Calculated properties

At the r²SCAN level, Ta5GaAlSn (space group Fmmm) shows an interband part of Im ε(ω) at a photon energy of 3 eV of 18 and an interband part of Im ε(ω) at a photon energy of 5 eV of 10.
At the r²SCAN level, Hf4PRh12 (space group Im-3m, No. 229) shows an interband part of Im ε(ω) at a photon energy of 0.5 eV of 58, an interband part of Im ε(ω) at a photon energy of 0.75 eV of 54, an interband part of Im ε(ω) at a photon energy of 1 eV of 29, an interband part of Im ε(ω) at a photon energy of 1.25 eV of 18, an interband part of Im ε(ω) at a photon energy of 1.5 eV of 21 and an interband part of Im ε(ω) at a photon energy of 2 eV of 21.
According to r²SCAN, Y2ScInN (space group P4/mmm) has an interband part of Im ε(ω) at a photon energy of 3 eV of 13 and an interband part of Im ε(ω) at a photon energy of 5 eV of 6.0.
According to r²SCAN, GeHf2Ir (space group P21/m, No. 11) has an interband part of Im ε(ω) at a photon energy of 3 eV of 13 and an interband part of Im ε(ω) at a photon energy of 5 eV of 12.
According to r²SCAN, AlPd3Y3 (space group Cmcm, No. 63) has an interband part of Im ε(ω) at a photon energy of 3 eV of 6.2 and an interband part of Im ε(ω) at a photon energy of 5 eV of 6.1.
According to r²SCAN, Au2GaMg8 (space group C2/m, No. 12) has an interband part of Im ε(ω) at a photon energy of 0.5 eV of 82, an interband part of Im ε(ω) at a photon energy of 0.75 eV of 54, an interband part of Im ε(ω) at a photon energy of 1 eV of 35, an interband part of Im ε(ω) at a photon energy of 1.25 eV of 37, an interband part of Im ε(ω) at a photon energy of 1.5 eV of 40 and an interband part of Im ε(ω) at a photon energy of 2 eV of 20.
According to r²SCAN, Pt2RhZn (space group P4/mmm, No. 123) has an interband part of Im ε(ω) at a photon energy of 3 eV of 11 and an interband part of Im ε(ω) at a photon energy of 5 eV of 5.3.
According to r²SCAN, B6Sc2Zn (space group Pbam, No. 55) has an interband part of Im ε(ω) at a photon energy of 3 eV of 11 and an interband part of Im ε(ω) at a photon energy of 5 eV of 8.3.
According to r2SCAN+rVV10, CaZrSb2 (space group R-3m) has an interband part of Im ε(ω) at a photon energy of 0.5 eV of 2.0, an interband part of Im ε(ω) at a photon energy of 0.75 eV of 13, an interband part of Im ε(ω) at a photon energy of 1 eV of 23, an interband part of Im ε(ω) at a photon energy of 1.25 eV of 21, an interband part of Im ε(ω) at a photon energy of 1.5 eV of 19 and an interband part of Im ε(ω) at a photon energy of 2 eV of 6.6.
According to r²SCAN, Pd4Cu3Ga (space group I4/mmm) has an interband part of Im ε(ω) at a photon energy of 0.5 eV of 38, an interband part of Im ε(ω) at a photon energy of 0.75 eV of 39, an interband part of Im ε(ω) at a photon energy of 1 eV of 37, an interband part of Im ε(ω) at a photon energy of 1.25 eV of 30, an interband part of Im ε(ω) at a photon energy of 1.5 eV of 26 and an interband part of Im ε(ω) at a photon energy of 2 eV of 17.
At the r²SCAN level, Au4Cu2Ga (space group I4/mmm, No. 139) shows an interband part of Im ε(ω) at a photon energy of 3 eV of 7.9 and an interband part of Im ε(ω) at a photon energy of 5 eV of 5.2.
According to r²SCAN, Mg6Ni5 (space group Immm) has an interband part of Im ε(ω) at a photon energy of 3 eV of 18 and an interband part of Im ε(ω) at a photon energy of 5 eV of 3.2.
At the r2SCAN+rVV10 level, Bi4CaIn (space group Cmcm, No. 63) shows an interband part of Im ε(ω) at a photon energy of 3 eV of 8.5 and an interband part of Im ε(ω) at a photon energy of 5 eV of 4.8.
At the r²SCAN level, Co2GaLa6 (space group Immm, No. 71) shows an interband part of Im ε(ω) at a photon energy of 3 eV of 15 and an interband part of Im ε(ω) at a photon energy of 5 eV of 5.4.
According to r²SCAN, AlCoNi2 (space group F-43m, No. 216) has an interband part of Im ε(ω) at a photon energy of 3 eV of 9.9 and an interband part of Im ε(ω) at a photon energy of 5 eV of 6.2.
According to r²SCAN, As3Mg4 (space group I-43d, No. 220) has an interband part of Im ε(ω) at a photon energy of 0.5 eV of 37, an interband part of Im ε(ω) at a photon energy of 0.75 eV of 21, an interband part of Im ε(ω) at a photon energy of 1 eV of 15, an interband part of Im ε(ω) at a photon energy of 1.25 eV of 5.9, an interband part of Im ε(ω) at a photon energy of 1.5 eV of 4.8 and an interband part of Im ε(ω) at a photon energy of 2 eV of 2.4.